{"formula": "V3Zn2Ga7 intermetallic", "sg": "P4/mmm", "xc": "r2SCAN meta-GGA", "remark": "the magnetic order is undecided", "maximum local magnetic moment [μB]": 0.49, "saturation magnetization [T]": 0.03, "magnitude of the spin polarization at the Fermi level [%]": 25, "min(E_non-FM) − EFM [meV per magnetic atom]": 1}
{"formula": "Ca4Rh3H12 (calcium rhodium hydride)", "sg": "Im-3m", "case": "(110) face", "xc": "r2SCAN+rVV10", "γ_surf [J/m2]": 1.1}
{"formula": "beta-UCdO4", "xc": "HSE06 hybrid DFT", "calculated smallest direct gap [eV]": 3.90}
{"formula": "H|Si3|Cl at −2.5% strain with 13×10¹² electrons per cm²", "xc": "VASP (PBE, rigid bands)", "electric-field-induced change in Eg [meV]": -45, "applied gate voltage [V]": 2.11, "CET [nm]": 1.72}
{"formula": "NiSi2-contacted silicon with the Pt-first A-type interface and 1/3 Sb occupancy of plane 0 at a doping level of 2×10²⁰/cm³", "xc": "VASP (PBE)", "electron barrier Φe [eV]": 0.176, "energy depth of EF within the slab's own electronic bands [eV]": 0.00, "log₁₀ ρc (p-type) [Ω cm²]": -8.41}
{"formula": "K2LiCuF4 (potassium lithium copper fluoride)", "sg": "P4/mmm", "xc": "r2SCAN meta-GGA", "calculated density [g cm⁻³]": 2.85, "ΔE vs. competing phases [meV atom⁻¹]": 118, "cohesive energy per atom [eV atom⁻¹]": 3.86}
{"formula": "InTlO2Cl2", "sg": "P21/m", "xc": "r2SCAN+rVV10", "calculated density [g cm⁻³]": 5.81, "cohesive energy per atom [eV atom⁻¹]": 3.52}
{"formula": "HfZr2", "sg": "Cmcm", "case": "(310) surface", "xc": "r2SCAN meta-GGA", "γ_surf [J/m2]": 1.9}
{"formula": "PrNi2P2", "sg": "I4/mmm", "xc": "r2SCAN meta-GGA", "remark": "4f moments left out", "net spin moment [Bohr magnetons per atom]": 0.0}
{"formula": "Rb2Sn2O3", "sg": "Cmcm", "xc": "HSE06 hybrid DFT", "calculated smallest direct gap [eV]": 2.26}
{"formula": "BaPt2Al2 intermetallic", "sg": "P4/nmm", "case": "(103) face", "xc": "r2SCAN meta-GGA", "workfunction [eV]": 3.2}
{"formula": "BaZnGeO4", "sg": "P63", "xc": "r2SCAN+rVV10", "ΔHf [eV atom⁻¹]": -2.3}
{"formula": "Si: the Si(001) surface with 3 Ge and 2 H added, and 1 Si removed, structure adf403", "xc": "Our DFT code (PBEsol)", "E_rel (start = 0) [eV]": 1.30}
{"formula": "Tl(AsF6)F2", "sg": "P1", "xc": "HSE06 hybrid DFT", "calculated smallest direct gap [eV]": 3.96}
{"formula": "RbScO2 (rubidium scandium oxide)", "sg": "P63/mmc", "xc": "r2SCAN meta-GGA", "ion-clamped dielectric constant (r²SCAN)": 3.76}
{"formula": "boron-doped diamond (C) with [B] = 10^19 cm⁻³ grown at 1300 °C", "xc": "VASP (PBEsol)", "remark": "in holes, at the solubility limit", "doping limit in cm⁻³ (log10)": 19.02}
{"formula": "hexagonal La2O3", "sg": "P-3m1", "xc": "r2SCAN meta-GGA", "area-weighted mean surface energy from the Wulff construction [J/m2]": 0.79, "Wulff shape flatness": 1.07, "Wulff shape elongation": 1, "sphericity of the equilibrium crystal shape": 0.87, "formation energy of a 5-nanometer particle [eV atom⁻¹]": -3.571}
{"formula": "HfO2: polar orthorhombic HfO2 with 1 O, 1 Si, 1 Y and 1 H added, and 2 Hf removed, in charge state −2, structure 45840f", "xc": "Our DFT code (PBEsol)", "E_rel (start = 0) [eV]": 0.36}
{"formula": "ScPtB4", "sg": "Cmmm", "xc": "r2SCAN meta-GGA", "calculated density [g cm⁻³]": 7.96, "ΔE vs. competing phases [meV atom⁻¹]": 99, "cohesive energy per atom [eV atom⁻¹]": 6.22, "total density of states (TDOS) at EF [per eV per atom]": 0.43}
{"formula": "Na2LiAlF6 (sodium lithium aluminum fluoride)", "sg": "P21/c", "xc": "PET-MAD corrected by r2SCAN, by classical dynamics", "remark": "an upper limit", "log₁₀ D*(Na) (value or upper bound, 600 K, 2% Na vacancies, MD with a DFT-corrected MLIP) [cm²/s]": -7.89, "log₁₀ of the 600 K Na ionic conductivity σ (Na vacancy fraction 2%, may be an upper limit) [log₁₀ of S/cm]": -3.15}
{"formula": "surface of HO–Si–Si(O)–CN dimers at a strain of +1%", "xc": "DFT (PBE)", "strain and steric energy penalty [eV per dimer]": 1.09, "ionization energy EI [eV]": 6.54}
{"formula": "CsInI2 (cesium indium iodide)", "sg": "R-3m", "xc": "HSE06 hybrid DFT", "calculated smallest direct gap [eV]": 3.33}
{"formula": "GaAs, doped with 10^19 cm⁻³ Zn and 10^17.5 cm⁻³ O, grown at 875 °C with anion share 0.5", "xc": "VASP (PBEsol with hybrid band edges)", "remark": "an upper limit", "log10 of the solubility limit in cm⁻³": 10.00}
{"formula": "Ca3In2O6 (calcium indium oxide)", "sg": "C2/m", "xc": "r2SCAN meta-GGA", "ΔHf [eV atom⁻¹]": -2.5}
{"formula": "CsInBr2 (cesium indium bromide)", "sg": "Cmcm", "xc": "r2SCAN+rVV10", "calculated density [g cm⁻³]": 4.37, "cohesive energy per atom [eV atom⁻¹]": 2.91}
{"formula": "Ag in Al at 265 °C", "xc": "DFT (PBEsol)", "solute-vacancy binding energy Eb [eV]": 0.0801, "attempt frequency (ν*) [THz]": 1.46}
{"formula": "Hf3PbB", "sg": "Pm-3m", "xc": "r2SCAN+rVV10", "calculated density [g cm⁻³]": 12.99, "ΔE vs. competing phases [meV atom⁻¹]": 131, "cohesive energy per atom [eV atom⁻¹]": 6.22, "total density of states (TDOS) at EF [per eV per atom]": 0.51}
{"formula": "Hf4Ni5Sn4 intermetallic", "sg": "P-43m", "xc": "r2SCAN meta-GGA", "calculated density [g cm⁻³]": 10.73, "ΔE vs. competing phases [meV atom⁻¹]": 61, "cohesive energy per atom [eV atom⁻¹]": 5.33, "total density of states (TDOS) at EF [per eV per atom]": 0.31}
{"formula": "Pt Σ5(310) GB with Y", "xc": "Our DFT code (PBE)", "interfacial energy of the grain boundary [J/m2]": -0.430, "E_seg [eV per solute]": -2.04, "embrittlement energy [eV per solute]": -1.43, "weakest-bound solute segregation energy [eV]": -2.04}
{"formula": "K2Au2ZrTe4", "sg": "C2/m", "xc": "r2SCAN+rVV10", "calculated density [g cm⁻³]": 6.76, "ΔE vs. competing phases [meV atom⁻¹]": 58, "cohesive energy per atom [eV atom⁻¹]": 3.63, "total density of states (TDOS) at EF [per eV per atom]": 0.11}
{"formula": "NiB", "sg": "Cmcm", "case": "(010) surface", "xc": "RPBE", "Ead of H using RPBE [eV]": 0.05}
{"formula": "Ni4Sb3Te3", "sg": "Pm", "xc": "r2SCAN meta-GGA", "ΔHf [eV atom⁻¹]": -0.2}